Computed values

When fluorite-type strontium difluoride ((001) biaxial strain, ε = -1.5%) is calculated with PBE0, the theoretical E_g (direct) is 9.966 eV.
We ran HSE on Ba2ZrTiO6 in Fm-3m (started as R3m) and found that its theoretical E_g (direct) is 3.857 eV.
When Zn2SSe in P3m1 is calculated with HSE06@PBE, the theoretical E_g (direct) is 2.539 eV.
We ran GW (G0W0 from PBE) on wurtzite AlAs in P63mc and found that its theoretical E_g (direct) is 2.442 eV. Measurements on AlAs (F-43m) find a smallest direct gap of 3.13 eV (Gamma-Gamma).